First-principles data

Task: estimate the DFT (r2SCAN) result for cleavage along a (111) plane doped with Zn at Al sites in aluminium (Al) in Fm-3m (1 Zn per 4 primitive in-plane unit cells (planar density 3.63 × 10¹⁴ cm⁻²), electrically neutral cell, fracture plane between layers initially 2.30 Å apart) (remark: not checked against measurements).
Answer: change in unrelaxed cleavage energy per Zn atom with respect to the pristine crystal -0.09 eV, critical cleavage stress σc for rigid separation 13.2 GPa and change in peak cohesive stress (σ_max − σ_max,pure)/σ_max,pure -2.8 %

Task: estimate the DFT (r2SCAN) result for cleavage through a sheet of Zn on Cu sites in the (111) plane of Cu in Fm-3m (4.52 Zn per nm² or 1 per 4 primitive cells of the plane, neutral cell, cut between atomic planes 2.06 Å apart) (remark: not checked against measurements).
Answer: change in unrelaxed cleavage energy per Zn atom with respect to the pristine crystal -0.25 eV, critical cleavage stress σc for rigid separation 20.9 GPa and change in peak cohesive stress (σ_max − σ_max,pure)/σ_max,pure -5.8 %